AlAsGa$_2$P$_2$ (P3m1), on the lattice of In2AlP2As by MACE-MPA-0 (machine-learned potential) → K$_0$ 33 GPa